First-principles data

Within PBEsol (partly with r2SCAN force constants) + T-matrix and Boltzmann transport, a H_i center in BN in F-43m, #216 (charge -1, no free-carrier scattering, 1e20 defects/cm³) (remark: the same calculation in r2SCAN missed its lab check on dopants that give free carriers; the defect's scattering is probably a little low) is found to have a 300 K lattice thermal conductivity with phonon MFPs boundary-limited to 20 nm of 58.1 W/mK, a 300 K lattice thermal conductivity with phonon MFPs boundary-limited to 100 nm of 141 W/mK and a 300 K lattice thermal conductivity with phonon MFPs boundary-limited to 1000 nm of 259 W/mK. rutile-phase TiO2 ((111) film clamped to the lattice of MoO2, space group C2/c, the ideal rutile cell's axes a ≤ b) was studied in PBEsol on r2SCAN+rVV10 geometries (remark: this method missed its lab check), where its ε∞,aa equals 6.41, its ε∞ (E ∥ b) equals 6.41 and its high-frequency dielectric constant along c equals 8.20. Within HSE06 hybrid DFT, a Mg_W center in 2H-WSe2 in P6_3/mmc, #194 is found to have an ε(0/−1) − Ev of 0.31 eV, an Ec − ε(0/−1) of 1.20 eV, an ε(−1/−2) − Ev of 1.12 eV and an Ec − ε(−1/−2) of 0.39 eV. adsorbed CNH on the silicon-terminated (210) surface of TiSi (indexed with b < c < a) was studied in RPBE//rev-vdW-DF2 (remark: the same calculation in rev-vdW-DF2 missed its lab check), where its ΔE_form with CH4, NH3 and H2 gases as the energy reference equals 2.57 eV.